Computed values

| Compound | Symmetry | Case | Theory | Remark | Result | experiment |
|---|---|---|---|---|---|---|
| EtOH adsorbed on Si(100)-(2×1), with one H on each dimer atom | - | coverage 0.85 per nm², intact | rev-vdW-DF2//r2SCAN+rVV10 | not checked against measurements | adsorption energy (negative if bound) -0.30 eV | - |
| hexagonal Ca5Pb3 intermetallic | P6_3/mcm, no. 193 | DFT-r2SCAN optimised crystal structure | r2SCAN + Boltzmann transport with a constant mean free path | this method missed its lab check; so anisotropic that a polycrystal's value can lie far from the mean | ordinary weak-field Hall coefficient at 295 K (negative if electron-like) (field along a) -1.78 ×10⁻¹⁰ m³/C; ordinary weak-field Hall coefficient at 295 K (negative if electron-like) (field along c) -32.8 ×10⁻¹⁰ m³/C; ordinary weak-field Hall coefficient at 295 K (negative if electron-like) (averaged over directions) -12.1 ×10⁻¹⁰ m³/C | - |
| Al/Co-terminated CoAl(110) with one outermost Al atom replaced by Pt | - | - | rev-vdW-DF2 | this method missed its lab check on pure metals; reference state: run without spin, though it may be magnetic | segregation energy (from the like site 4.1 Å deep, negative if this site is favored) -0.67 eV | - |
| hydroxylated monoclinic ZrO2(-111) surface (4.5 bridging OH/nm²) | - | Cl atom (bonded to Zr of the surface; accepting an H bond from O) of reacted Si(nPr)Cl3 (split into C3H7Cl2Si (on O and Zr) and Cl (on Zr)), at a coverage of 0.75/nm² | PBEsol ΔSCF on r2SCAN+rVV10 geometries | not checked against measurements; other products may be lower | core-level Cl 2p3/2 binding-energy shift (relative to Cl bonded to Si in gaseous Si(nPr)Cl3) -3.69 eV | - |
| h-boron nitride | - | N-site Si | HSE | the host's gap may be too narrow; not checked against measurements | transition level above valence band (+3/+1) 0.33 eV; transition level below conduction band (+3/+1) 5.19 eV; transition level above valence band (+1/0) 2.11 eV; transition level below conduction band (+1/0) 3.41 eV; transition level above valence band (0/-1) 2.95 eV; transition level below conduction band (0/-1) 2.56 eV | BN (hexagonal, P63/mmc): defect level below the conduction band 1.2 eV (film, for Si, donor, measured above 700 K, temperature-dependent resistivity) |
| the aqueous equilibrium [Ta(O2)(OH)3(H2O)2] + H2O2 ⇌ [Ta(O2)2(OH)(H2O)3] + H2O | - | ligand, in any protonation state: peroxide | ωB97M-V/C-PCM//B3LYP-D4 with no outer waters | not checked against measurements, and ωB97M-V/SMD's mean absolute error on binding constants is 8.1 log units | log10 of the equilibrium constant at 25 °C -0.9 | - |
| binding of the HO2⁻ anion to [Ga(HO2)(H2O)5]²⁺ yielding [Ga(HO2)2(H2O)4]⁺ + H2O in water | - | ligand, in any protonation state: peroxide | DLPNO-CCSD(T)/CBS//B3LYP-D4 plus ωB97M-V/SMD solvation with no outer waters | the same calculation in ωB97M-V/SMD missed its lab check; the method's mean absolute error on like measurements is 9.5 log units | log10 of the binding constant at 25 °C 18.2 | - |
| 4H-SiC | P63mc | interstitial Zn, in the growth that favours it most, with chemical potentials relative to the elements of 0 eV for Zn | r2SCAN with HSE06 band edges | a lower state may be missing; not checked against measurements | formation energy with Fermi level at valence band top (charge +2) 3.26 eV; formation energy with Fermi level at valence band top (charge +1) 5.91 eV; formation energy with Fermi level at valence band top (charge 0) 8.46 eV; formation energy with Fermi level in mid gap 6.39 eV | - |
| gaseous SiMe3(vinyl) | - | name: vinyltrimethylsilane | ωB97X-D3(BJ) | - | shortest Si-C distance (center to ligand) 1.869 Å; longest Si-C distance (center to ligand) 1.874 Å; smallest C-Si-C angle 109 degrees; largest C-Si-C angle 110 degrees | - |
| ZnO (P63mc) with Y on 2.78% of the Zn sites (1.2×10²¹ cm⁻³) | - | periodic array of neutral dopants, at the undoped r2SCAN lattice, no spin-orbit coupling | LAK on r2SCAN geometries | the same calculation in HSE06 missed its lab check | rise of the absorption edge (undoped host with as many electrons in rigid bands) 1.319 eV; optical effective mass (undoped host with as many electrons in rigid bands) 0.469 m_e; unscreened plasma energy (undoped host with as many electrons in rigid bands) 1.86 eV | - |
| hydrogen interstitial near the heterointerface of an amorphous HfO2 film on amorphous InGa3Zn2O8 | - | 3.3 Å inside a-InGa3Zn2O8 from interface 2, O coordination number 1 (q = +1) and 1 (q = -1) | HSE | one site in one model; one charge is only metastable; the glass itself may hold the carrier; includes a wider rearrangement of the stack; the H stays a proton, with its electrons on the stack's own atoms; not converged with the cell's size; a charge may be bound only by the small cell; this method missed its lab check; includes rebonding | vertical level above valence band of amorphous InGa3Zn2O8 (charge -1 to 0) 1.74 eV; relaxation energy after the vertical transition (charge -1 to 0) 1.31 eV; mass-weighted displacement ΔQ between the charge states (0/-1) 6.4 amu^½ Å | - |
| reaction [Mg(HO2)(H2O)5]⁺(aq) ⇌ [Mg(HO2)(OH)(H2O)4](aq) + H⁺(aq) | - | ligand, in any protonation state: peroxide | PBE0-D3(BJ)/SMD//B3LYP-D4 with 12 explicit outer waters | the same calculation in ωB97M-V/SMD missed its lab check; the method's mean absolute error on like measurements is 2.2 log units | pKa at 25 °C 9.7 | - |
| cubic iridium | Fm-3m, no. 225 | Al randomly substituted for Ir, 5.8 defects per 100 lattice sites | LDA on PBEsol geometries | - | density of states at the Fermi level 0.87 states/(eV atom) | - |
| gas-phase dissociation CoOBr2⁺ (rearranged) → CoOBr⁺ (rearranged) + Br | - | - | ωB97M-V//ωB97X-D3(BJ) | not checked against measurements; unsure, as CCSD(T) disagrees | dissociation energy at 0 K 1.93 eV | - |
| P63mc phase of ZnO incorporating 2.6×10²¹ I atoms per cm³ in place of 6.25% of its O atoms | - | periodic charge-neutral doping, pristine r2SCAN lattice constants, SOC not included | LAK on r2SCAN geometries | not checked against measurements | computed band gap of the undoped host 1.464 eV | - |
| 2H-aluminum nitride | - | Al-site C, charge 0, spin 1/2, about Cs symmetry, nucleus: N with 1 C at 1.48 Å and 3 Al at 1.94 to 2.03 Å, 1.48 Å from the atom with the most spin | HSE | - | isotropic ¹⁴N hyperfine coupling a -3.52 MHz; axial ¹⁴N hyperfine coupling b (A∥ = a + 2b) 1.91 MHz; quadrupole coupling eQVzz/h of ¹⁴N 3.23 MHz; field-gradient asymmetry η 0.22; net spin on the atom (in its Voronoi cell) 0.029 electrons; net s spin on the atom (in its PAW sphere) -0.002 electrons | - |
| an adlayer of atomic Ti on Si/Ti-terminated C54-TiSi2(131) (axes a < b < c) | - | 1.11 nm² cell | optB88-vdW//rev-vdW-DF2 | not checked against measurements; lies above a mixture of thinner and denser layers in rev-vdW-DF2; the program warned about an electronic state | mean formation energy per adsorbate (10.9 per nm², against Ti(s)) 0.13 eV; mean formation energy per adsorbate (12.7 per nm², against Ti(s)) 0.11 eV | - |
| amorphous In-Ga oxide (In:Ga = 1:1) | - | Ga atom (bonded to 4 O; 3.24 Å from the defect) at interstitial H (charge -1; as a hydroxyl; nearest metals In at 2.4 Å, Ga at 2.5 Å, In at 2.5 Å, In at 2.7 Å and Ga at 3.0 Å) | LAK on r2SCAN geometries | such values missed their lab check; a learned potential made the glass; metals trap two of the electrons, and in HSE06 such forms are almost never as stable as charge +1; includes a lasting rearrangement of the glass | quadrupole coupling C_Q of ⁷¹Ga -6.9 MHz | - |
| wurtzite-structure GaN containing 16.7 at.% magnesium and 16.7 at.% hafnium relative to total cations | - | (0001) film, in-plane biaxial strain +2%, a single quasi-random Ga32Mg8Hf8N48 configuration | DFT-LDA | the same calculation in r2SCAN+rVV10 missed its lab check | optical permittivity perpendicular to c 6.06; optical permittivity along c 6.26 | - |
| reaction MoF5(g) + 13/2 SiH2Cl2(g) → MoSi2(s) + 13/4 SiCl4(g) + 5/4 SiF4(g) + 13/2 H2(g) | - | - | RPBE//rev-vdW-DF2 | this method missed its lab check, putting depositions too far uphill | electronic reaction energy -6.20 eV; reaction free energy with each gas at 1 bar (200 °C) -7.22 eV; reaction free energy with each gas at 1 bar (300 °C) -7.39 eV; reaction free energy with each gas at 1 bar (400 °C) -7.57 eV | - |
| reaction B2Cl4(g) + e⁻ → BCl2BCl⁺(g) + Cl(g) + 2e⁻ | - | parent molecule: diboron tetrachloride | CCSD(T)//ωB97X-D3(BJ) | not checked against measurements | thermochemical threshold energy at 0 K 12.27 eV | - |
| splitting of surface-bound PO into adsorbed oxygen and phosphorus atoms on Si-terminated CoSi2(111) | - | - | rev-vdW-DF2 | - | O-P distance in the transition state (breaking bond) 2.39 Å; magnitude of the transition state's imaginary frequency (rigid slab) 114 cm-1; net Bader charge on the adsorbate in the transition state -1.55 e; zero-point correction to the forward barrier -0.02 eV | - |
| clean (-111) face of HfO2 in the monoclinic phase | - | N atom (in C9H24HfN3; bonded to 2 C and Hf) of the adsorbed product of the step Hf(NEtMe)4 → Hf(NEtMe)3* + NEtMe*, at a coverage of 0.76/nm² | PBEsol ΔSCF on r2SCAN+rVV10 geometries | its lab check passed, but had no case like this; the product may have lower forms | core-level N 1s binding energy (from the vacuum level of the adsorbate-free surface, calibrated to one measured line) 403.10 eV | - |
| amorphous WO3 with 4.1 OH/nm² (model of the native oxide on W) | - | reaction O-[C4H13NSi]* + MoO2Cl2 → O-MoOCl2(O[C4H13NSi])* at a full inhibitor layer of bis(dimethylamino)dimethylsilane (bound by SiMe2(NMe2)2 + 2 H* → SiC4H13N* + C2H7N; 2.0 per nm²), less one molecule per cell,, slab cell with a surface area of 1.46 nm² | ωB97M-V//r2SCAN+rVV10 | not checked against measurements; one patch of a glass that a learned potential made | transition-state energy (relative to the separated reactants) 0.60 eV; activation barrier (from the adsorbed state) 1.81 eV; reaction energy (from the separated reactants to the adsorbed products) -0.10 eV | - |
| Ru (0001), bare | - | reaction [C3H7O]* + Ru(EtCp)2 → EtCp* + [C3H7O]Ru(EtCp) (Ru(EtCp)2 = bis(ethylcyclopentadienyl)ruthenium) at a full inhibitor layer of isopropanol (bound by iPrOH → C3H7O* + ½ H2; 3.8 per nm²), A = 1.57 nm², P = 10 Pa | transition-state theory on optB88-vdW//r2SCAN+rVV10 | not checked against measurements; from a constrained structure, not a true saddle; the products lie above the transition state; the separated products may be too high; the top may be a constrained point on the way into the layer; with estimated vibrations | log10 of the net rate per site in s⁻¹, ignoring competing reactions (150 °C) -20.0; log10 of the net rate per site in s⁻¹, ignoring competing reactions (250 °C) -15.5; log10 of the net rate per site in s⁻¹, ignoring competing reactions (350 °C) -12.6 | - |
| reaction CHCHC(CHC)CHCH* + O* → CHCHC(CHC)CHC* + OH* on the Ni(111) surface | - | - | rev-vdW-DF2 | this method missed its lab check | activation barrier from the separately adsorbed reactants 1.36 eV | - |
| isolated neutral Br–Rb diatomic system | - | collision: head-on, energy: CM frame, electronic state: lowest found | scalar-relativistic Hartree-Fock | not checked against measurements | distance of closest approach (at 1000 eV) 0.623 Å; distance of closest approach (at 3000 eV) 0.4389 Å | - |
| amorphous SiO2 with 4.1 OH per nm² | - | bis(ethylcyclopentadienyl)ruthenium adsorbed on a full inhibitor layer of butyl(dimethylamino)dimethylsilane (bound by SiMe2(nBu)(NMe2) + H* → SiC6H15* + C2H7N; 2.1 per nm²), less one molecule per cell,, 1.45 nm² cell, gas at 10 Pa | transition-state theory on rev-vdW-DF2//r2SCAN+rVV10 | not checked against measurements; one patch of a glass that a learned potential made; the slab has a lower form; with estimated vibrations | log10 of the equilibrium fractional coverage by the intact molecule, ignoring reactions (250 °C) -5.5 | - |
| isolated neutral Cd–Hg diatomic system | - | lowest state found, referenced to the free atoms | scalar-relativistic LDA | not checked against measurements | interaction energy (0.4 Å apart) 8422.5 eV; interaction energy (0.45 Å apart) 5874.1 eV; interaction energy (0.5 Å apart) 4234.3 eV; interaction energy (0.6 Å apart) 2359.5 eV; interaction energy (0.7 Å apart) 1362.0 eV; interaction energy (0.8 Å apart) 807.6 eV | - |
| bixbyite In2O3 | Ia-3 | interstitial O, charge -1, spin 1/2, about C1 symmetry, nucleus: In with 7 O at 2.15 to 2.33 Å, 2.15 Å from the atom with the most spin | DD-PBE0 on HSE06 geometries | this charge is never the stable one | quadrupole coupling eQVzz/h of ¹¹⁵In 136 MHz; net spin on the atom (in its Voronoi cell) -0.006 electrons | - |
| hexagonal 4H-LaErO3 | - | P1, zero stress | HSE06 on r2SCAN+rVV10 geometries | not checked against measurements; the 4H hexagonal cell is probably only metastable; the 4H hexagonal cell is partly reconstructed; the 4H hexagonal cell's phonons weren't tested; 4f levels left out | computed band gap 4.93 eV | - |
| gaseous AlCl2(NHtBu)⁺ | - | doublet, cation of: (tert-butylamido)dichloroaluminium | ωB97X-D3(BJ) | - | Hirshfeld charge on the Al atom 0.61 e; Hirshfeld charge on each Cl atom -0.11 e; Hirshfeld charge on the tert-butylamido ligand 0.61 e; Hirshfeld spin population on the Al atom 0.03; Hirshfeld spin population on each Cl atom 0.02; Hirshfeld spin population on the tert-butylamido ligand 0.94 | - |